DFT results

1. amorphous ternary oxide containing indium and gallium in a mole ratio of 3 to 1, O atom (neighbours In at 2.05 Å (which has 4 O), In at 2.11 Å (6 O), In at 2.13 Å (4 O); 2.97 Å from the defect) at an O vacancy with one H 3.7 Å away (charge -1; as H on metal; the missing O was bonded to 2 In and 1 Ga; the metals nearest to the vacant site are In at 2.0 Å, In at 2.0 Å, In at 3.4 Å, In at 3.4 Å and In at 3.5 Å): DFT (r2SCAN) (remark: such values missed their lab check; a learned potential made the glass; metals trap two of the electrons, and in HSE06 such forms are almost never as stable as charge +1) ¹⁷O QCC (C_Q) 5.28 MHz, asymmetry η_Q of the quadrupole coupling tensor 0.34
2. bare Rh(111), band of the bend of OH bonded to three Rh (mixed with the antisymmetric Rh-O stretch of OH bonded to three Rh; 2 modes per cell) at the reacting site after the step H2O → OH* + H* (H2O dissociates at a bond to H), 1.0 nm² cell: DFT-PBEsol (remark: not checked against measurements; the product may have lower forms) out-of-plane IR intensity per cell 0.0 km/mol
3. Ti(CH3O)3I + CH3OH → Ti(CH3O)4 + HI (gas-phase protonolysis): PBE0-D3(BJ)//ωB97X-D3(BJ) (remark: the same calculation in ωB97M-V missed its lab check on transition metals' reaction enthalpies) ΔH_rxn at 298 K 30.8 kJ mol⁻¹
4. solute Hf at the Mo(110)/bcc-Ta(110) CSL heterointerface, interfacial solute density of one atom per 0.63 nm², 9:8 surface cells in coincidence at 19.5°, tantalum layer strained by 1.1% and 1.1%: RPBE (remark: not checked against measurements; an idealized interface, with no sites tried inside the Ta; an atom of the conductor has entered the other material) ΔE_seg for the most stable segregation site, bulk Mo substitutional reference (negative = attractive) 0.15 eV